Y$_6$As$_5$Te (C2/m) | r2SCAN+rVV10 | Y 4d partial density of states at the Fermi level per eV per Y atom 0.28 | As 4s partial density of states at the Fermi level per eV per As atom 0.001 | As 4p partial density of states at the Fermi level per eV per As atom 0.052 | Te 5s partial density of states at the Fermi level per eV per Te atom 0.001 | Te 5p partial density of states at the Fermi level per eV per Te atom 0.046